First-principles data

crystal  symmetry  case  measured  theory  WF [eV]
SrNb₅Se₈  C2/m  (001) surface, Nb termination above SrSe₂  -  r2SCAN  3.17
α-VIr  Cmmm  (010) surface, 2 V termination above Ir  -  r2SCAN  4.68
TbOsGa3  Pm-3m  (110) surface, ending in 2 Ga over Tb2Os2  -  r2SCAN  4.29
ZrTa₂C₃  Immm  (001) surface, a half-occupied layer of ZrC termination above TaC  -  r2SCAN  2.62
V₄ZnGeC₂  P6̄m2  (101̄0) surface, Ge (out of V₂Ge) termination above 2 V (out of V₂Zn) and 2 C  -  r2SCAN  3.99
CaCu₅Al₇  Imm2  (011) surface, CaCu₂ termination above Al  -  r2SCAN  3.08
SmSbTe  P4/nmm  (100) surface, ending in half a plane of SmSbTe over SmSbTe  -  r2SCAN+rVV10  4.26
Fe₂MnAl  I4mm  (101) surface, a half-occupied layer of Mn termination above Fe  -  r2SCAN  3.83
L10 MnPt  -  (001) surface, Pt termination above Mn  -  r2SCAN  5.14
Y₂ScIrGa₃Ge₂  Amm2  (001) surface, Ga termination above 2 Y  -  r2SCAN  2.93
ErCoC₂  Amm2  (011) surface, a half-occupied layer of Er termination above Co  -  r2SCAN  2.63
rocksalt LaSe  Fm3̄m  (111) surface, Se termination above La  -  r2SCAN+rVV10  5.30
Zr₆CuBi₂  P6̄2m  (0001) surface, Zr₃Cu termination above Zr₃Bi₂  -  r2SCAN  3.36
Ca₅Ga₂N₄  Cmce  (100) surface, Ca₅Ga₂N₄ termination above Ca₅Ga₂N₄  -  r2SCAN  2.55
Be  P6₃/mmc  (0001) surface, Be termination above Be  work function 5.1 eV (single crystal, (0001) face, photoelectric)  r2SCAN  5.39
ScTiCu₄In₂  P4/mmm  (100) surface, TiCu₂In termination above ScCu₂In  -  r2SCAN  4.59
D022 TiAl₃  -  (101) surface, Al termination above Ti  -  r2SCAN  4.41
Zr₂InN MAX phase  -  (101̄1) surface, N termination above In  -  r2SCAN  3.95
FeIr₃  I4/mmm  (101) surface, Ir termination above Ir and Ir  -  r2SCAN  5.17
Zr23S32  P1  (001) surface, ending in Zr3S4 over ZrS4  -  r2SCAN  3.51
C15 SrAl₂  -  (110) surface, a half-occupied layer of Al termination above SrAl  -  r2SCAN  3.47
Sc₃MgO  Pm3̄m  (100) surface, ScMg termination above Sc₂O  -  r2SCAN  3.17
Rh₃Te₄  C2/m  (100) surface, a half-occupied layer of Rh termination above Te  -  r2SCAN  4.78
CaMgNi4  F-43m  (100) surface, ending in half a plane of Ca over 2 Ni  -  r2SCAN  2.90
MnAu₂  I4/mmm  (110) surface, MnAu₂ termination above MnAu₂  -  r2SCAN  4.62
NdAu3Al7  R-3c  (01-12) surface, ending in half a plane of Al over Al and AuAl  -  r2SCAN  4.35
BaMg₂  P6₃/mmc  (0001) surface, Mg termination above Ba  -  r2SCAN  2.68
beta-MoB2  R-3m  (10-11) surface, ending in B over B and Mo  -  r2SCAN  5.06
Mg5CrRh6  Immm  (001) surface, ending in Mg2Rh2 over MgCrRh2  -  r2SCAN  4.09
La₂MnPt₃Si₄  P4̄m2  (100) surface, LaMnPtSi₂ termination above LaPt₂Si₂  -  r2SCAN  3.99
Pd₃Te₂  Cmcm  (001) surface, a half-occupied layer of PdTe termination above Pd  -  r2SCAN  4.80
NdFe₂Si₂  I4/mmm  (101) surface, a half-occupied layer of Nd termination above Fe  -  r2SCAN  2.98